Crystal & System & Theory & Remark & E(+2/+1) − E$_V$, with E$_V$ of amorphous InGaZnO$_4$ [eV] \\
\hline
an O vacancy with added Cl near the interface of amorphous SiO2 on amorphous InGaZnO4 & 0.8 Å into the amorphous InGaZnO4 from interface 1 & r2SCAN meta-GGA & one site in one model; one charge is only metastable; the glass itself may hold the carrier; the same calculation in HSE06 missed its lab check & -0.27 \\